DFT results

DFT-r2SCAN predicts that monoclinic Hg(AsF6)Cl [C2, no. 5] has a Bader partial charge averaged over Hg sites of 1.17 e, a Bader partial charge averaged over As sites of 3.26 e, a Bader partial charge averaged over Cl sites of -0.31 e and a Bader partial charge averaged over F sites of -0.68 e.

DFT-r2SCAN gives orthorhombic Ta5Nb2W [Pbam, no. 55] a Bader partial charge averaged over Ta sites of 0.15 e, a Bader partial charge averaged over Nb sites of 0.14 e and a Bader partial charge averaged over W sites of -1.05 e.

r2SCAN+rVV10 predicts that In2P2S6 [Pc] has a Bader partial charge averaged over In sites of 1.07 e, a Bader partial charge averaged over P sites of 1.30 e and a Bader partial charge averaged over S sites of -0.79 e.

r2SCAN+rVV10 predicts that monoclinic KTcCl3 [C2/c, no. 15] has a Bader partial charge averaged over K sites of 0.87 e, a Bader partial charge averaged over Tc sites of 1.04 e and a Bader partial charge averaged over Cl sites of -0.64 e.

DFT-r2SCAN gives Sc4SbN2S [P-6m2] a Bader partial charge averaged over Sc sites of 1.65 e, a Bader partial charge averaged over Sb sites of -1.11 e, a Bader partial charge averaged over N sites of -2.03 e and a Bader partial charge averaged over S sites of -1.44 e.

r2SCAN+rVV10 predicts that monoclinic Pd2VSe6 [C2/m, no. 12] has a Bader partial charge averaged over Pd sites of 0.29 e, a Bader partial charge averaged over V sites of 1.41 e and a Bader partial charge averaged over Se sites of -0.33 e.

DFT-r2SCAN predicts that cubic K4PbU3O12 [Im-3m, no. 229] has a Bader partial charge averaged over K sites of 0.87 e, a Bader partial charge averaged over Pb sites of 1.49 e, a Bader partial charge averaged over U sites of 2.98 e and a Bader partial charge averaged over O sites of -1.16 e.

r2SCAN+rVV10 gives monoclinic La6Bi2AsSe3 [C2/m, no. 12] a Bader partial charge averaged over La sites of 1.57 e, a Bader partial charge averaged over Bi sites of -1.58 e, a Bader partial charge averaged over As sites of -1.83 e and a Bader partial charge averaged over Se sites of -1.47 e.

r2SCAN+rVV10 gives tetragonal Sn5SbTe4 [I4/mmm, no. 139] a Bader partial charge averaged over Sn sites of 0.62 e, a Bader partial charge averaged over Sb sites of -0.44 e and a Bader partial charge averaged over Te sites of -0.66 e.

DFT-r2SCAN predicts that Cs4PbU3O12 [Im-3m] has a Bader partial charge averaged over Cs sites of 0.85 e, a Bader partial charge averaged over Pb sites of 1.48 e, a Bader partial charge averaged over U sites of 2.96 e and a Bader partial charge averaged over O sites of -1.15 e.

r2SCAN+rVV10 gives rhombohedral Na4Y3SbTe8 [R-3m, no. 166] a Bader partial charge averaged over Na sites of 0.85 e, a Bader partial charge averaged over Y sites of 1.87 e, a Bader partial charge averaged over Sb sites of 0.76 e and a Bader partial charge averaged over Te sites of -1.22 e.

DFT-r2SCAN gives monoclinic Mg17AuAl11 [Cm, no. 8] a Bader partial charge averaged over Mg sites of 1.39 e, a Bader partial charge averaged over Au sites of -3.53 e and a Bader partial charge averaged over Al sites of -1.82 e.

DFT-r2SCAN gives rhombohedral Sc2Hf2Co3 [R-3m, no. 166] a Bader partial charge averaged over Sc sites of 1.44 e, a Bader partial charge averaged over Hf sites of 1.17 e and a Bader partial charge averaged over Co sites of -1.74 e.

DFT-r2SCAN gives TiCuIn2 [P4/mmm] a Bader partial charge averaged over Ti sites of 1.14 e, a Bader partial charge averaged over Cu sites of -0.46 e and a Bader partial charge averaged over In sites of -0.34 e.

DFT-r2SCAN predicts that monoclinic HfTi2Ni4As4 [Pm, no. 6] has a Bader partial charge averaged over Hf sites of 1.70 e, a Bader partial charge averaged over Ti sites of 1.42 e, a Bader partial charge averaged over Ni sites of -0.20 e and a Bader partial charge averaged over As sites of -0.94 e.

DFT-r2SCAN predicts that rhombohedral Ba2NiZn2 [R-3m, no. 166] has a Bader partial charge averaged over Ni sites of -0.66 e and a Bader partial charge averaged over Zn sites of -0.30 e.

r2SCAN+rVV10 predicts that monoclinic Ba2SbO2SBr [P21/m, no. 11] has a Bader partial charge averaged over Ba sites of 1.57 e, a Bader partial charge averaged over Sb sites of 1.56 e, a Bader partial charge averaged over O sites of -1.35 e, a Bader partial charge averaged over S sites of -1.21 e and a Bader partial charge averaged over Br sites of -0.81 e.

DFT-r2SCAN predicts that orthorhombic PdCu5Ga2 [Pbam, no. 55] has a Bader partial charge averaged over Pd sites of -0.56 e, a Bader partial charge averaged over Cu sites of -0.03 e and a Bader partial charge averaged over Ga sites of 0.35 e.

r2SCAN+rVV10 gives orthorhombic Na2HPO3·5H2O [Pmn21, no. 31] a Bader partial charge averaged over Na sites of 0.89 e, a Bader partial charge averaged over H sites of 0.51 e, a Bader partial charge averaged over P sites of 3.66 e and a Bader partial charge averaged over O sites of -1.38 e.

DFT-r2SCAN predicts that tetragonal ordered La3In0.75Al0.25 [P4/mmm, no. 123] has a Bader partial charge averaged over La sites of 0.57 e, a Bader partial charge averaged over In sites of -1.72 e and a Bader partial charge averaged over Al sites of -1.63 e.

r2SCAN+rVV10 gives trigonal Sr2TeCl2 [P-3m1, no. 164] a Bader partial charge averaged over Sr sites of 1.57 e, a Bader partial charge averaged over Te sites of -1.45 e and a Bader partial charge averaged over Cl sites of -0.85 e.

DFT-r2SCAN gives Ni9PtGe2 [P4/mmm] a Bader partial charge averaged over Ni sites of 0.03 e, a Bader partial charge averaged over Pt sites of -0.66 e and a Bader partial charge averaged over Ge sites of 0.18 e.

DFT-r2SCAN gives CaPt2Ge2 [P4/nmm] a Bader partial charge averaged over Ca sites of 1.46 e, a Bader partial charge averaged over Pt sites of -1.09 e and a Bader partial charge averaged over Ge sites of 0.36 e.

DFT-r2SCAN gives orthorhombic La2MgAl [Imm2, no. 44] a Bader partial charge averaged over La sites of 0.72 e, a Bader partial charge averaged over Mg sites of 0.33 e and a Bader partial charge averaged over Al sites of -1.76 e.

DFT-r2SCAN gives orthorhombic ordered Mg1.5Zn0.5Rh [Cmmm, no. 65] a Bader partial charge averaged over Mg sites of 1.57 e, a Bader partial charge averaged over Rh sites of -1.93 e and a Bader partial charge averaged over Zn sites of -0.86 e.

DFT-r2SCAN gives tetragonal IrPd4Al5 [P4/mmm, no. 123] a Bader partial charge averaged over Ir sites of -2.52 e, a Bader partial charge averaged over Pd sites of -1.78 e and a Bader partial charge averaged over Al sites of 1.93 e.

r2SCAN+rVV10 predicts that tetragonal CsNaSe [P4/nmm, no. 129] has a Bader partial charge averaged over Cs sites of 0.73 e, a Bader partial charge averaged over Na sites of 0.82 e and a Bader partial charge averaged over Se sites of -1.55 e.

DFT-r2SCAN gives tetragonal LaPdSn3 [I4mm, no. 107] a Bader partial charge averaged over La sites of 1.52 e, a Bader partial charge averaged over Pd sites of -0.94 e and a Bader partial charge averaged over Sn sites of -0.19 e.

DFT-r2SCAN gives cubic Ta3NiAl2N [Fd-3m, no. 227] a Bader partial charge averaged over Ta sites of 0.80 e, a Bader partial charge averaged over Ni sites of -2.42 e, a Bader partial charge averaged over Al sites of 0.94 e and a Bader partial charge averaged over N sites of -1.87 e.

r2SCAN+rVV10 predicts that triclinic Cs13Nb2In6As10 [P-1, no. 2] has a Bader partial charge averaged over Cs sites of 0.71 e, a Bader partial charge averaged over Nb sites of 1.24 e, a Bader partial charge averaged over In sites of 0.15 e and a Bader partial charge averaged over As sites of -1.26 e.

DFT-r2SCAN gives tetragonal BaCe2MnS5 [I4/mcm, no. 140] a Bader partial charge averaged over Ba sites of 1.53 e, a Bader partial charge averaged over Ce sites of 1.86 e, a Bader partial charge averaged over Mn sites of 1.17 e and a Bader partial charge averaged over S sites of -1.29 e.

DFT-r2SCAN gives monoclinic BaTi2F10 [C2/c, no. 15] a Bader partial charge averaged over Ba sites of 1.80 e, a Bader partial charge averaged over Ti sites of 2.54 e and a Bader partial charge averaged over F sites of -0.69 e.